Simulation summary

bare anatase TiO2(101), surface Ti atom (bonded to 5 O and H, and to C of the adsorbate; 0.7 Å below the adsorbate-free surface's top heavy atom) beside intact adsorbed AlEt3, coverage 0.86 per nm²
functional: r²SCAN ΔSCF on r²SCAN+rVV10 geometries
remark: its lab check passed, but had no case like this; at best metastable, as a reacted form is lower; less sure, as electrons probably drifted into a level that the hole pulls down; less sure for a transition metal in a compound
core-level Ti 2p3/2 binding-energy shift (relative to the substrate's own line): -0.33 eV
final-state (screening) part of the Ti 2p3/2 shift (relative to the substrate's own line): -0.30 eV